First-principles data

amorphous Zr0.53Mg0.47O0.797N0.489 by r2SCAN+rVV10 (remark: a learned potential made the glass) → mass density 4.570 g/cm³, Young modulus 147 GPa, average cation coordination number 5.26, average bond length 2.115 Å, formation energy -2.56 eV per atom
amorphous As47S53 by r2SCAN with HSE06's shift (remark: a learned potential made the glass) → refractive index at a wavelength of 1550 nm 2.625
amorphous As27Si19Ge14Te32.8Se7.2 by HSE06 (remark: a learned potential made the glass) → calculated gap without tail states 1.56 eV
amorphous 31.6Ta2O5–34.2TiO2–34.2WO3 (mol%) by r2SCAN+rVV10 (remark: a learned potential made the glass) → mass density 6.234 g/cm³, Young modulus 75.0 GPa, average cation coordination number 5.43, average bond length 1.914 Å, formation energy -2.84 eV per atom
amorphous 43.8HfO2–37.9ZrO2–18.3Ta2O5 (mol%) by r2SCAN (remark: a learned potential made the glass) → static k value 19.0
amorphous B0.53Si0.47O0.779N0.637 by r2SCAN (remark: a learned potential made the glass) → static k value 4.93
amorphous As24Si11.5Se64.5 by r2SCAN+D3 (remark: a learned potential made the glass) → formation energy -0.157 eV per atom
amorphous 75.8HfO2–24.2La2O3 (mol%) by r2SCAN with HSE06's shift (remark: a learned potential made the glass) → calculated Tauc band gap 5.47 eV, refractive index at a wavelength of 633 nm 2.073
amorphous 58.7In2O3–33.3SnO2–7.9GeO2 (mol%) by r2SCAN (remark: a learned potential made the glass) → static k value 16.1
amorphous As20Ge19Se40.9S20.1 by r2SCAN+D3 (remark: a learned potential made the glass) → formation energy -0.141 eV per atom
amorphous Hf71Ta15Y14 oxide by r2SCAN (remark: a learned potential made the glass) → static k value 18.8
amorphous 40.8Ta2O5–59.2ZrO2 (mol%) by r2SCAN with HSE06's shift (remark: a learned potential made the glass) → calculated Tauc band gap 4.73 eV, refractive index at a wavelength of 633 nm 2.155
amorphous 75ZnO–17SiO2–8SnO2 (mol%) by r2SCAN+rVV10 (remark: a learned potential made the glass) → mass density 4.991 g/cm³, Young modulus 89.0 GPa, average cation coordination number 4.32, average bond length 1.937 Å, formation energy -1.91 eV per atom
amorphous Ge18As16Sb5Te61 by r2SCAN+rVV10 (remark: a learned potential made the glass) → mass density 5.414 g/cm³, Young modulus 20.0 GPa, average atomic coordination 2.65, average bond length 2.682 Å, formation energy 0.0732 eV per atom
amorphous 53.8Al2O3–46.2CaO (mol%) by r2SCAN (remark: a learned potential made the glass) → static k value 10.2
amorphous 36Al2O3–35Y2O3–29Sc2O3 (mol%) by r2SCAN (remark: a learned potential made the glass) → formation energy -3.522 eV per atom
amorphous Si0.67Al0.24Y0.09O1.289N0.364 by r2SCAN with HSE06's shift (remark: a learned potential made the glass) → calculated Tauc band gap 5.43 eV, refractive index at a wavelength of 633 nm 1.678
Ni50W50 glass by r2SCAN (remark: a learned potential made the glass) → mass density 15.10 g/cm³, average atomic coordination 12.3, average bond length 2.663 Å, formation energy 0.209 eV per atom
amorphous 45.4Al2O3–46.2SiO2–8.5La2O3 (mol%) by r2SCAN+rVV10 (remark: a learned potential made the glass) → mass density 3.390 g/cm³, Young modulus 105 GPa, average cation coordination number 4.65, average bond length 1.888 Å, formation energy -3.21 eV per atom
amorphous 38.2Ga2O3–24.4In2O3–22.8HfO2–14.6SnO2 (mol%) by r2SCAN (remark: a learned potential made the glass) → static k value 14.0
amorphous 62.1SiO2–24.2Al2O3–13.7MgO (mol%) by r2SCAN (remark: a learned potential made the glass) → static k value 5.99
amorphous 37La2O3–63HfO2 (mol%) by r2SCAN+rVV10 (remark: a learned potential made the glass) → mass density 7.439 g/cm³, Young modulus 96.3 GPa, average cation coordination number 6.48, average bond length 2.319 Å, formation energy -3.74 eV per atom
amorphous W62N23P15 by r2SCAN (remark: a learned potential made the glass) → mass density 14.54 g/cm³, average atomic coordination 9.54, average bond length 2.653 Å, formation energy 0.0295 eV per atom
Co47Fe23Ta17B13 glass by r2SCAN (remark: a learned potential made the glass) → mass density 10.44 g/cm³, average atomic coordination 12.2, average bond length 2.534 Å, formation energy 0.0225 eV per atom
amorphous Ta55Hf45 oxide by r2SCAN with HSE06's shift (remark: a learned potential made the glass) → calculated Tauc band gap 4.85 eV, refractive index at a wavelength of 633 nm 2.087
amorphous 62Ta2O5–38Al2O3 (mol%) by r2SCAN with HSE06's shift (remark: a learned potential made the glass) → calculated Tauc band gap 4.81 eV, refractive index at a wavelength of 633 nm 2.000
amorphous 34.2Al2O3–45.6ZrO2–20.1TiO2 (mol%) by r2SCAN with HSE06's shift (remark: a learned potential made the glass) → calculated Tauc band gap 4.48 eV, refractive index at a wavelength of 633 nm 1.979
amorphous Sn63In26Hf11 oxide by r2SCAN+rVV10 (remark: a learned potential made the glass) → mass density 6.925 g/cm³, Young modulus 119 GPa, average cation coordination number 5.86, average bond length 2.095 Å, formation energy -1.97 eV per atom
amorphous Al0.82La0.1Y0.08O1.348N0.101 by r2SCAN with HSE06's shift (remark: a learned potential made the glass) → refractive index at a wavelength of 633 nm 1.778
amorphous 78SiO2–12.8Al2O3–9.1Y2O3 (mol%) by HSE06 (remark: a learned potential made the glass) → calculated bandgap with tail states 5.64 eV
amorphous 54SnO2–24.8In2O3–21.2Ga2O3 (mol%) by r2SCAN+rVV10 (remark: a learned potential made the glass) → mass density 6.409 g/cm³, Young modulus 123 GPa, average cation coordination number 5.51, average bond length 2.058 Å, formation energy -1.83 eV per atom
amorphous Sn55In19Si18Zn8 oxide by r2SCAN with HSE06's shift (remark: a learned potential made the glass) → calculated Tauc band gap 2.67 eV, refractive index at a wavelength of 633 nm 1.968